Calculated properties

SnZnSe2 [P63mc, hexagonal] by optB88-vdW -> ΔH_f -0.52 eV per atom
CsKSbH [P3m1] by LDA -> ΔH_f -0.45 eV per atom
As2OS2 [P1, triclinic] by rVV10 -> ΔH_f -0.56 eV per atom
Ta4Mo3 [R-3m, rhombohedral] by MACE-MPA-0 (machine-learned potential) -> ΔH_f -0.17 eV per atom
GaAlTe3 [R3c, rhombohedral] by PBEsol -> ΔH_f -0.23 eV per atom
Al6PAs5 [P3m1, trigonal] by PBEsol -> ΔH_f -0.45 eV per atom
LiOsCl6 [P-1, triclinic] by r²SCAN -> ΔH_f -0.97 eV per atom
Pt4Pd6LiAu [I4/mmm] by PBEsol -> ΔH_f -0.12 eV per atom
ordered ScZrSi1.5Ge0.5As2 [Fmm2, orthorhombic] by PBEsol -> ΔH_f -0.73 eV per atom
MgZn2Te3 [P-3m1] by r²SCAN -> ΔH_f -0.45 eV per atom
Ti6Si2C [P4/mmm, tetragonal] by PBEsol -> ΔH_f -0.59 eV per atom
Rb3AgBr2 [I4/mmm, tetragonal] by PBEsol -> ΔH_f -1.12 eV per atom
ordered Sr0.5Ca0.5S2 [P2/c, monoclinic] by PBEsol -> ΔH_f -1.41 eV per atom
Sr2CaAl [P4mm, tetragonal] by RPA@r2SCAN (remark: doubtful: it includes the strain energy of another functional's geometry) -> ΔH_f -0.07 eV per atom
TaFeIrZn [F-43m, cubic] by PBEsol -> ΔH_f -0.36 eV per atom
ordered Ag2Si0.5Ge0.5S3 [Cm, monoclinic] by vdW-DF3-opt1 (remark: doubtful: it includes the strain energy of another functional's geometry) -> ΔH_f -0.34 eV per atom
Cu2ZnGeSe3Te [Cm, monoclinic] by vdW-DF (remark: doubtful: it includes the strain energy of another functional's geometry) -> ΔH_f -0.19 eV per atom
InHfSb [P4/nmm, tetragonal] by LDA (remark: doubtful: it includes the strain energy of another functional's geometry) -> ΔH_f -0.26 eV per atom
Na3AuO [Pm-3m, cubic] by PBEsol -> ΔH_f -0.78 eV per atom
Ag2TeI4 [I4/m, tetragonal] by r2SCAN+D3(BJ)-ATM -> ΔH_f -0.39 eV per atom
SrSnBr6 [Fm-3m] by PBEsol -> ΔH_f -1.20 eV per atom
CaCu2Ga3 [P6/mmm, hexagonal] by r²SCAN -> ΔH_f -0.35 eV per atom
SrMoF6 [R-3, rhombohedral] by optB88-vdW (remark: doubtful: it includes the strain energy of another functional's geometry) -> ΔH_f -3.16 eV per atom
BaCuGa2 [R-3m, rhombohedral] by PBEsol -> ΔH_f -0.33 eV per atom